DFT results

We ran optB88-vdW on orthorhombic K2AuBrCl3 [Amm2] (remark: doubtful: it includes the strain energy of another functional's geometry) and found that its alloy formation enthalpy from the P4/mmm parent compounds K2AuBr4 and K2AuCl4 is -0.634 meV atom⁻¹.